DFT results

When a (101)-oriented surface of Nd2Rh4Sn3 (space group #64) is calculated with r2SCAN, the work function is 4.09 eV.
When In2MoO6 (space group #136) is calculated with r2SCAN, the bulk modulus is 189 GPa.
We ran r2SCAN on BaAgZn (space group #187) and found that its shear modulus is 9 GPa and its Young's modulus is 25 GPa.
We ran r2SCAN+rVV10 on MgHgCd2S4 (space group #31) and found that its shear modulus is 16 GPa and its Young's modulus is 45 GPa.
We ran r2SCAN on Na2AuSn3 (space group #194) and found that its volume is 25.6 Å³ per atom.
When Sr2Ni3Si2 (space group #51) is calculated with linear response in r2SCAN, the electron-phonon coupling λ in r2SCAN, with any correction for spin-orbit coupling is 0.50.
We ran r2SCAN on Zr2Co2Ga (space group #71) and found that its density is 7.69 g/cm³, its energy above competing phases is 52 meV/atom, its cohesive energy is 5.13 eV/atom and its states at Fermi level is 0.67 per eV per atom.
When BaLaCuSe3 (space group #62) is calculated with HSE06, the theoretical band gap is 1.98 eV.